Computed values

[HSE06 ΔSCF on r²SCAN+rVV10 geometries] hydroxylated (-111) face of monoclinic-phase ZrO₂ bearing 4.5 bridging OH groups per square nanometer, surface Zr atom (bonded to 6 O; 1.3 Å below the adsorbate-free surface's top heavy atom) beside intact adsorbed AlMe2Cl, coverage = 0.75/nm2 (remark: its lab check passed, but had no case like this; partly dissociated, with a bond stretched by over 18%; a bond of the surface opens; less sure for a transition metal in a compound): Zr 3d5/2 core-level shift with respect to the substrate line = 0.48 eV